Compound  Space group  Functional  Remark  Computed E_g [eV]
Li4MnFe3As4O16  Pm  HSE06  not the ground state  2.44